Simulation summary

With TASK, we obtain for the (100) surface of Si7C (space group I-42m) (5.2 Å film) an electron affinity of 4.10 eV. Calculations on neutral interstitial copper in Ba8RhAu2Cu (space group P2/m, #10) (24-atom supercell, referenced to the pure elements) with PET-OMat-S (machine-learned potential) yield a formation energy of 0.44 eV. Calculations on a (110) film of MgY2Au (about 8 Å thick) with v2-sregTM yield a density of states within about 0.2 eV of the Fermi level of 1.043 states/eV per atom. With DD-r2SCANH, we obtain for HfTi2SiO8 (space group P2, #3) a calculated widest gap near the Fermi level of 4.657 eV and a calculated gap between filled and empty levels of 4.657 eV. With r2SCAN, we obtain for zirconium on the titanium site in orthorhombic TiPd martensite (1/16 substitution) a density of states within about 0.4 eV of the Fermi level of 1.055 states/eV per atom. With r2SCAN, we obtain for the (100) surface of PdAgO2 (space group C2/m) (11.5 Å film) an ionization energy of 4.29 eV. With r2SCAN+SOC, we obtain for chlorine on the nitrogen site (site 1 of 2) in Ti4AuN3 (space group P63/mmc, #194) (with 16.7% chlorine) a density of states within about 0.4 eV of the Fermi level of 0.551 states/eV per atom. With HSE06+D3(BJ), we obtain for bismuth on the selenium site (site 1 of 3) in ZrSn3Se8 (space group P2/m, #10) (1/16 substitution) a calculated gap between filled and empty levels of 0.000 eV.